compound & space group & method & remark & alloy formation enthalpy from the P4/mmm parent compounds Sr$_2$CoNiO$_5$ and Ba$_2$CoNiO$_5$ [meV per atom] \\
\hline
orthorhombic NiCoSrBaO$_5$ & Pmmm & SevenNet-0 (machine-learned potential) & doubtful: the cell and its end members may not have kept one structure & 7.204 \\